Calculated properties

trigonal MoN2Nb (P-31m, trigonal) | GGA-PBEsol | isotropic aggregate VS: 4.664 km/s | Debye temperature (elastic): 712.8 K
monoclinic ordered TiSe0.5S2.5 (Pm, monoclinic) | HSE06+D3 | atomic volume: 19 Å3/atom
tetragonal calcium silicon nitride (I-42d, tetragonal), (110)-oriented surface, 7.4 Å film | HSEsol | ionization potential: 5.1 eV
SrTeO3 (P21/c), S substituting for O (site 3 of 3), 1 in 24 | BEEF-vdW (remark: doubtful: it includes the strain energy of another functional's geometry) | substitution energy E_sub: 2.3 eV
trigonal AgPdS4V2 (P-3m1, trigonal), (11-20)-oriented surface, 6.2 Å film | HSE06 hybrid DFT | calculated bandgap energy: 0.0 eV
orthorhombic AsLaS (Pnma, orthorhombic), neutral antisite As on the S sublattice, 48-atom cell | HSE06 hybrid DFT | net μ_spin per cell: 1 μ_B | maximum site-projected spin moment: 0.285 μ_B
orthorhombic BaS3Sr2 (Immm, orthorhombic), Cl substituting for S (site 1 of 2), 1 in 15 | GGA-PBEsol | substitution energy E_sub: 0.2 eV
monoclinic manganese(IV) chloride (P2/c, monoclinic), neutral native Cl interstitial, 30-atom cell | r2SCAN meta-GGA | net μ_spin per cell: 19 μ_B | maximum site-projected spin moment: 3.632 μ_B